Computed values

pseudomorphic Si0.5Ge0.5 on Si(001), Ge atom (bonded to 3 Si at 2.40 to 2.67 Å and 1 Ge at 2.52 Å; 2.1 Å from the defect's centre; 6.0 Å into the Si0.5Ge0.5 from the interface) at a Ge vacancy (charge -2; 4.9 Å into the Si0.5Ge0.5 from the interface) in a stack | r2SCAN ΔSCF on HSE06 geometries (remark: atoms' shifts narrowly missed their lab check; one small model of the interface) | defect-induced shift in the Ge 2p binding energy of the same atom: -0.89 eV